DFT results

Q: What does r2SCAN ΔSCF on r2SCAN+rVV10 geometries give for a surface Hf atom (bonded to 6 O, and to O of the adsorbate; 1.8 Å below the adsorbate-free surface's top heavy atom; one of 2 alike) beside the adsorbed product of the step O-Hf(OtBu)3* + H2O → O-Hf(OH)(OtBu)2* + tBuOH (earlier: Hf(OtBu)4 binds at O-H and loses OtBu as tBuOH) on HfO2(-111) (monoclinic, hydroxylated, 2.3 terminal OH nm⁻² + 2.3 bridging OH nm⁻²) (at a coverage of 0.76/nm²) (remark: its lab check passed, but had no case like this; the product may have lower forms; less sure for a transition metal in a compound)?
A: The Hf 4f7/2 binding energy shift relative to the substrate peak is 0.17 eV, the Hf 4f7/2 CLS in the initial-state approximation, relative to the substrate peak is 0.09 eV and the final-state component of the Hf 4f7/2 CLS (referenced to the substrate line) is 0.08 eV.